First-principles data

| formula | space group | case | theory | remark | result |
|---|---|---|---|---|---|
| CoNiCu₂ | #187 | - | HISS | doubtful: the cells may be in different spin or electronic states, so their differences needn't come from the stated change | density of states within about 0.2 eV of the Fermi level 0.355 states/eV per atom; spin polarisation near the Fermi level -45.58 %; largest spin moment on one atom 2.061 μB |
| CuSnSb | F-43m | Ni substituting for Cu, 1 in 8 | r2SCAN+rVV10 | - | computed gap between filled and empty levels 0.000 eV |
| HgGeSe | #31 | (110) facet, t_film = 13.3 Å | PBEsol | - | ionization energy 4.7 eV |
| KAl2NbO6 | C2/c | (001) surface, 11.3 Å film | PBEsol | - | surface energy 1.1 J/m2 |
| Sr2GeSe4 | Ama2 | I substituting for Se (3-fold site), 1 in 16 | PET-OMat-S (machine-learned potential) | - | substitution energy 0.3 eV |
| WPt3Cu2 | P4/mmm | (101) surface, 10.7 Å film | LDA | - | density of states within about 0.2 eV of the Fermi level 0.643 states/eV per atom |
| LuPt2Si2 | P4/nmm | neutral Lu interstitial, 30-atom cell, from the pure elements | HSE06 | doubtful: it includes the strain energy of another functional's geometry | defect formation energy 3.1 eV |
| Nb4Rh | R-3m | (11-20) surface, 9.1 Å film | HSE06 | doubtful: it includes the strain energy of another functional's geometry | surface energy 2.4 J/m2 |
| Cu₃GeO₄ | #31 | - | MACE-MPA-0 (machine-learned potential) | - | shear modulus (Hill average) 24.89 GPa; Young's modulus (Hill average) 65.59 GPa; Poisson's ratio (Hill average) 0.318; longitudinal speed of sound in a polycrystal 4.056 km/s; transverse speed of sound in a polycrystal 2.096 km/s; elastic Debye temperature 305.2 K |
| BaZnTiSe₄ | - | (100) slab, thickness: approx. 12 Å, indexing: ordered cell, substitution: S for outermost Se | PBEsol | - | mean distance to the nearest neighbour 2.487 Å; height between the outermost atoms 10.45 Å; distance from a replaced site to the nearest atom of the rest of the film 2.253 Å |
| LaIrSbO6 | P312 | neutral F interstitial, 27-atom cell, from the pure elements | SevenNet-l3i5 (machine-learned potential) | - | defect formation energy -1.5 eV |
| Nb₉Bi₂S₁₆ | #8 | dopants close together | optB88-vdW | doubtful: it includes the strain energy of another functional's geometry | interaction energy of the pair (negative for attraction) 0.114 eV |